According to r2SCAN+rVV10, Ca₂N₂Ni (No. 139) has a mass density of 3.66 g/cm3 and a cohesive energy (E_coh) of 4.68 eV per atom. At the r2SCAN+rVV10 level, AcTe₃ (No. 63) shows a mass density of 7.38 g/cm3, a formation energy with respect to competing phases of 11 meV/atom, a cohesive energy (E_coh) of 4.09 eV per atom and a total DOS at the Fermi energy of 0.20 per eV per atom. According to r2SCAN+rVV10, CSbTh (No. 129) has a mass density of 8.19 g/cm3, a formation energy with respect to competing phases of 562 meV/atom, a cohesive energy (E_coh) of 5.82 eV per atom and a total DOS at the Fermi energy of 0.66 per eV per atom. According to r2SCAN+rVV10, Cl₇NbSn (No. 8) has a mass density of 3.07 g/cm3, a formation energy with respect to competing phases of 35 meV/atom and a cohesive energy (E_coh) of 3.58 eV per atom. At the r²SCAN level, Mg₂Yb (No. 227) shows a mass density of 4.58 g/cm3, a formation energy with respect to competing phases of -45 meV/atom, a cohesive energy (E_coh) of 1.94 eV per atom and a total DOS at the Fermi energy of 0.92 per eV per atom. According to vdW-DF-cx, indium monochloride (InCl) (No. 63) has a mass density of 4.46 g/cm3. Experimentally, it has a density of 4.07 g/cm³ (α (red, orthorhombic)). At the r²SCAN level, Be₅Zn (No. 216) shows a mass density of 3.40 g/cm3, a cohesive energy (E_coh) of 3.35 eV per atom and a total DOS at the Fermi energy of 0.102 per eV per atom. According to r2SCAN+rVV10, BaBi₂Li₄Te (No. 123) has a mass density of 5.57 g/cm3, a formation energy with respect to competing phases of 16 meV/atom and a cohesive energy (E_coh) of 2.97 eV per atom. At the r2SCAN+rVV10 level, CuNaTe₂Zn (No. 119) shows a mass density of 5.46 g/cm3, a formation energy with respect to competing phases of 94 meV/atom and a cohesive energy (E_coh) of 2.87 eV per atom. At the r2SCAN+rVV10 level, BH₄In (No. 216) shows a mass density of 2.89 g/cm3, a formation energy with respect to competing phases of 94 meV/atom and a cohesive energy (E_coh) of 3.02 eV per atom. At the r²SCAN level, Li6CaPb2O6 (R-3) shows a mass density of 5.56 g/cm3, a formation energy with respect to competing phases of 116 meV/atom and a cohesive energy (E_coh) of 4.12 eV per atom. According to r²SCAN, BaRhSn3 (I4mm) has a mass density of 7.44 g/cm3, a formation energy with respect to competing phases of -22 meV/atom, a cohesive energy (E_coh) of 4.10 eV per atom and a total DOS at the Fermi energy of 0.37 per eV per atom.